Sc₁₀FeRu (P1̄)
functional: DFT-PBEsol
density of states N(E) averaged over approximately E_F ± 0.4 eV: 1.187 states/eV per atom

Ta₂Co₅NiAl₄ (I4/mmm)
functional: HSE12s
density of states N(E) averaged over approximately E_F ± 0.4 eV: 0.277 states/eV per atom

Sc₃Pd₄Zn₂ (C2/m)
functional: HISS+SOC
V/N: 17.0 Å^3/atom

LaNd₂SnO (P4/mmm), -1% biaxial strain in the (001) plane
functional: hybrid DFT (HSE06)
calculated band gap: 0.00 eV

CaSbO3 (C2/m)
functional: MACE-MPA-0 (machine-learned potential)
V/N: 14.0 Å^3/atom

AlN (Fm-3m), -3% uniaxial strain along [110], other dimensions held
functional: WC
average electron effective mass: 0.37 mₑ

In₂Zr₂Se₃S₃ (Pm), +2% biaxial strain in the (001) plane
functional: DFT (r2SCAN)
V/N: 25.5 Å^3/atom

RbZn₄As₃ (P4/mmm), +0.5% biaxial strain in the (001) plane
functional: MACE-MPA-0 (machine-learned potential)
lowest optical phonon frequency at Γ (imaginary shown as negative): 40.63 cm^-1